SrYCuSTe2 (Cmcm) by r²SCAN -> onset of strong absorption (10 per μm) 2.542 eV, reflectance at 589 nm 28.35 %, refractive index at 589 nm 3.245, extinction coefficient at 589 nm 0.309, refractive index at 193 nm 2.039, extinction coefficient at 193 nm 1.941
Ca2MgTe2S (Immm) by TASK -> onset of strong absorption (10 per μm) 4.416 eV, reflectance at 589 nm 15.05 %, refractive index at 589 nm 2.268, extinction coefficient at 589 nm 0.000, refractive index at 193 nm 2.475, extinction coefficient at 193 nm 1.724
Pb8Se3Te4S (Pm) by GGA-PBEsol -> onset of strong absorption (10 per μm) 1.147 eV, reflectance at 589 nm 65.43 %, refractive index at 589 nm 5.778, extinction coefficient at 589 nm 4.573, refractive index at 193 nm 1.264, extinction coefficient at 193 nm 1.593
SnGe2Si5 (I-42m) by B3LYP -> onset of strong absorption (10 per μm) 3.155 eV, reflectance at 589 nm 32.36 %, refractive index at 589 nm 3.638, extinction coefficient at 589 nm 0.032, refractive index at 193 nm 1.438, extinction coefficient at 193 nm 3.423
SrSeV2O8 (C2/m) by GGA-PBEsol -> onset of strong absorption (10 per μm) 2.336 eV, reflectance at 589 nm 23.16 %, refractive index at 589 nm 2.855, refractive index at 193 nm 2.157
Cu2ZnGeS2Te2 (P1) by r²SCAN -> onset of strong absorption (10 per μm) 1.316 eV, reflectance at 589 nm 28.73 %, refractive index at 589 nm 3.074, extinction coefficient at 589 nm 0.810, refractive index at 193 nm 2.039, extinction coefficient at 193 nm 2.102
CoRhAs2S2 (P21) by GGA-PBEsol -> onset of strong absorption (10 per μm) 1.371 eV, reflectance at 589 nm 53.05 %, refractive index at 589 nm 5.170, extinction coefficient at 589 nm 2.445, refractive index at 193 nm 1.233, extinction coefficient at 193 nm 1.967
LaBiO2Br2 (P4mm) by evGW0@r2SCAN -> onset of strong absorption (10 per μm) 4.897 eV, reflectance at 589 nm 15.32 %, refractive index at 589 nm 2.286, extinction coefficient at 589 nm 0.000, refractive index at 193 nm 3.081, extinction coefficient at 193 nm 1.351